Simulation summary

Q: What does PBEsol give for P substituting for Se (site 4 of 4) in a sheet of Zr3TaSe8 (6.25% P)?
A: The WF is 5.2 eV.

Task: estimate the PBEsol result for an ordered Mg0.5Hg0.5Se(100) slab in #33 (11.1 Å film).
Answer: electron affinity 4.5 eV

Q: What does N12 give for silicon on the carbon site (Si_C) in stannous oxalate in #15 (1 in 12) (remark: doubtful: it includes the strain energy of another functional's geometry)?
A: The ΔE_sub is -1.3 eV.

Q: What does HSE06 give for a Ga4Mn5Zn(110) slab in #123 (7.6 Å film)?
A: The WF is 4.2 eV.